Calculated properties

r2SCAN with semicore states gives an O atom (bonded to 1 In, 2 Ga and 1 Zn at 1.86 to 2.33 Å) in amorphous multicomponent oxide with In, Ga and Zn cations in a mole ratio of 1:4:1 (defect-free, quenched sample 1) (remark: such values missed their lab check; a learned potential made the glass) a ¹⁷O quadrupole coupling constant (C_Q) of -3.40 MHz. r2SCAN ΔSCF on r2SCAN+rVV10 geometries predicts that a Si atom (in H7NSi3; bonded to 3 H and N) of reacted trisilylamine (split into H7NSi3 (on Ni and Si), H (on Si) and H (on Ni)) on clean (010) face of orthorhombic NiSi (Pnma, shortest axis b) (coverage 0.89 per nm²) (remark: its lab check passed, but had no case like this; the thin slab distorts; the surface is metastable, as it has a lower form; other products may be lower) has a Si 2p3/2 binding energy (referenced to the Fermi level, calibrated to one measured line) of 101.28 eV, a Si 2p3/2 chemical shift referenced to the substrate's own Si 2p3/2 line of 1.71 eV, a Si 2p3/2 core-level shift excluding final-state screening, relative to the same line of the substrate of 0.13 eV and a screening component of the substrate-referenced silicon 2p3/2 binding-energy shift of 1.58 eV. r2SCAN meta-GGA gives a Si dangling bond (backed by two Si and one O) near the interface of HfSiO4 on Si(001) (0.6 Å into the Si from interface 2, the lower (001) face of Si against HfSiO4, total charge +1, reaction: Si-H + H on an anion → bare Si + H2) (remark: one path at one site in one model; the same calculation in HSE06 missed its lab check) an activation energy of the reverse reaction of 0.19 eV. r2SCAN+rVV10//rev-vdW-DF2 gives H adatom on Mo(321) precovered with 10.8 O atoms per nm² (1.11 nm² cell) (remark: the same calculation in rev-vdW-DF2 missed its lab check on clean surfaces) an E_f [reference species: H2(g)] of -0.84 eV and a change in adsorption energy relative to the clean surface (positive = weaker binding) of 0.05 eV. scalar-relativistic r2SCAN predicts that an isolated system of one neutral molybdenum atom and one neutral iodine atom (lowest electronic state found, spin-unrestricted) has a ⟨S²⟩ value at R = 1.4 Å of 0.76, a ⟨S²⟩ value at R = 1.5 Å of 0.76, a ⟨S²⟩ value at R = 1.6 Å of 8.76, a ⟨S²⟩ value at R = 1.8 Å of 8.77, a ⟨S²⟩ value at R = 2 Å of 8.77 and a ⟨S²⟩ value at R = 2.2 Å of 8.77. LAK on r2SCAN geometries predicts that niobium-doped R3m InGaZnO4 with a dopant concentration of 1.4×10²¹ cm⁻³ (11.1% of the indium sites) (crystal with Ga and Zn in separate layers, periodic array of neutral dopants, at the undoped r2SCAN lattice, site symmetry m, no spin-orbit coupling) (remark: not checked against measurements; another form is close in energy, and other methods may prefer it) has a mean energy of the second-lowest majority-spin Nb d level in the conduction band (above the valence band edge) of 3.30 eV, a bottom of the second-lowest majority-spin Nb d level in the conduction band (above the valence band edge) of 3.28 eV, a top of the second-lowest majority-spin Nb d level in the conduction band (above the valence band edge) of 3.32 eV, a filling of the second-lowest majority-spin Nb d level in the conduction band of 0.0 % and a share on Nb of the second-lowest majority-spin Nb d level in the conduction band of 72 %. r2SCAN+rVV10 predicts that a substrate-free ZrO2 film 8 cation layers thick, cut parallel to the (011) plane of the monoclinic P21/c crystal (at -1.5% biaxial strain, bare) (remark: not checked against measurements; the k-mesh can miss a band edge) has an ionisation energy (mean of both faces) of 7.07 eV, an E_vac − E_CBM averaged over both faces of 2.85 eV and a calculated band gap (counting any surface states) of 4.21 eV. a mean-field microkinetic model on r2SCAN+rVV10//rev-vdW-DF2 (worse than guessing on published processes) predicts that two-step rhodium thermal ALD on a Rh(111) substrate with a Rh(hfacac)(CO)2–B2H6 pulse sequence (doses: 10 Pa for 2 s then 100 Pa for 10 s, with 5 s purges, hfac: hexafluoroacetylacetonate) (remark: this model missed its lab check; the model has no sink for the precursor's carbon, so any that stays limits growth; saturation is unsure, as dense layers rebuild the surface; the slab's lower magnetic state isn't used; no growth of Rh, with solid B favoured; that may be false, as this functional puts deposition too far uphill) has a net Rh growth per cycle at 200 °C of 0.00 atoms/nm², a net Rh growth per cycle at 300 °C of 0.00 atoms/nm² and a net Rh growth per cycle at 400 °C of 0.00 atoms/nm². harmonic transition-state theory on r2SCAN+rVV10//rev-vdW-DF2 gives AlH3Br(a) → AlH3(a) + Br(a) on the Al-terminated (110) face of Al3Ta (remark: the same calculation in rev-vdW-DF2 missed its lab check on barriers) a 200 °C forward rate constant, log10(k/s⁻¹) of 11.3, a 300 °C forward rate constant, log10(k/s⁻¹) of 11.6, a 400 °C forward rate constant, log10(k/s⁻¹) of 11.9 and a log₁₀(k_−1/s⁻¹), reverse step, per site with θ = 1 for each reacting adsorbate, T = 300 °C of 11.0. optB88-vdW//rev-vdW-DF2 gives the dissociation of adsorbed CH2OH into adsorbed HCHO and H on Ir(111) (remark: not checked against measurements) an energy of reaction with all species adsorbed separately of 0.03 eV. PBE0-D3(BJ)/SMD//B3LYP-D4 gives Si–Si bond scission in SiH2(OH)-Si(GeH3)3 (SiGe cluster model) by aqueous F⁻ (3 further explicit waters, etchant at 1 mol/L, associative path) (remark: this method missed its lab check) a Gibbs free energy of the reactant complex relative to the separated reactants at 25 °C of 23.5 kJ mol⁻¹, a Gibbs free energy of the first transition state (Si-F bond formation) relative to the separated reactants at 25 °C of 46.0 kJ mol⁻¹, a G_rel of the 1st intermediate (adduct, T = 25 °C, referenced to separated reactants) of 36.9 kJ mol⁻¹, a ΔG(IM2) relative to isolated reactants (bond cleaved, new group on central atom, T = 25 °C) of 24.3 kJ mol⁻¹, a Gibbs free energy of TS3 (H transfer) relative to the separated reactants at 25 °C of 32.6 kJ mol⁻¹ and a Gibbs free energy change from the separated reactants to the product complex at 25 °C of -30.1 kJ mol⁻¹. HSE06 + one-dimensional multiphonon theory gives the H-Al pair (H_i–Al_Hf) in monoclinic hafnia in P21/c (net spin 1 μB at charge -1 and 0 μB at charge -2, in a metastable form at charge -1) (remark: one charge is never the lowest (negative U); it has rearranged away from the named sites; one vibration describes it poorly; depends on where the coupling is taken; such values missed their lab check badly, and real capture can be far faster) a σ_n (direct multiphonon, 300 K, q = -1) of 4.4e-21 cm², a σ_n (direct multiphonon, 150 K, q = -1) of 2.9e-22 cm², a σ_n (direct multiphonon, 450 K, q = -1) of 2.3e-20 cm², an electron trapping coefficient at 300 K via direct multiphonon emission, trap charge state -1 prior to capture of 4.1e-14 cm³/s and an E_σ for electron capture near 300 K, initial charge state q = -1 of 0.11 eV. CCSD(T)//ωB97X-D3(BJ) gives the removal of one oxygen atom from an isolated AlO(OH) molecule to leave Al(OH) (remark: not checked against measurements) a bond dissociation energy at 0 K of 4.35 eV. scalar-relativistic MP2 predicts that an isolated system of one neutral molybdenum atom and one neutral technetium atom (lowest electronic state found, head-on collision, by centre-of-mass energy) (remark: not checked against measurements; far from CCSD(T), as second order isn't enough) has a turning-point distance for a collision energy of 3 eV of 1.494 Å, a turning-point distance for a collision energy of 10 eV of 1.426 Å and a turning-point distance for a collision energy of 30 eV of 1.301 Å. rev-vdW-DF2//r2SCAN+rVV10 gives AlCl3 adsorbed on GaN(0001), with H on three in four of the top Ga atoms (coverage 0.95 per nm², intact) (remark: not checked against measurements; partly dissociated, with a bond stretched by over 18%; the slab has an unscreened polarization field; a bond of the surface opens) an E_ads (vs. ½ Al2Cl6) of -1.37 eV. r2SCAN meta-GGA predicts that an O atom (neighbours Ga at 1.83 Å (which has 4 O), Zn at 1.99 Å (4 O), In at 2.06 Å (4 O); 2.72 Å from the defect) at an O vacancy (charge +1; the missing O was bonded to 3 In; nearest metals In at 1.9 Å, In at 2.0 Å, In at 2.6 Å, Ga at 2.9 Å and In at 3.1 Å) in InGaZnO4 in a low-density amorphous state at 5.53 g/cm³ (remark: not checked against measurements; a learned potential made the glass; this form is never the stable one in HSE06) has an isotropic ¹⁷O hyperfine constant a_iso of -44.0 MHz, a principal value of A(¹⁷O) with the smallest magnitude of -28.5 MHz, a principal ¹⁷O hyperfine coupling constant of intermediate magnitude of -28.7 MHz and a principal ¹⁷O HFCC (largest in magnitude) of -74.9 MHz.